[HISS] LiCu3TiSe4 [P-43m]: C44 = 19.14 GPa, Poisson's ratio ν_H in the Hill approximation = 0.289, polycrystalline P-wave velocity = 3.828 km/s, transverse sound velocity v_t of the polycrystalline aggregate = 2.085 km/s, Θ_D (elastic) = 250.8 K
[DFT (LDA)] ordered Zn0.8Hg0.2O [I4/m]: V/N = 10.2 Å3/atom
[hybrid DFT (HSE06)] Na2LiPSe4 [I-4]: calculated lowest direct band-gap energy E_dir = 2.398 eV
[vdW-DF-cx] CuAu-ordered CuAlSe2 [P-4m2], +1.6% uniaxial strain along [110], other dimensions held (remark: doubtful: differences from other cells or methods may come from unequal k-meshes, smearings or other settings; without LO-TO splitting): highest Γ-point phonon frequency = 369 cm-1